Calculated properties

BEEF-vdW predicts that HfZrH4S4 [C2/m, monoclinic] (remark: doubtful: the cell and its end members may not have kept one structure) has an energy of mixing from HfH2S2 and ZrH2S2 in the C2/m structure of 0.496 meV/atom.